DFT results

BAlAsBi (R3m), (11-20) surface, 7.9 Å film; MS2; ionisation energy 4.8 eV
(001)-oriented theta-Al2O3 surface, 10.9 Å film; PBE+D3; ionisation energy 6.7 eV
geikielite (MgTiO3) (No. 148), (0001) slab, 9.2 Å film; HSEsol; ionisation energy 6.8 eV
(11-20)-oriented trigonal YScAlN3 surface (No. 156), 4.7 Å film; DFT (PBE); ionisation energy 3.4 eV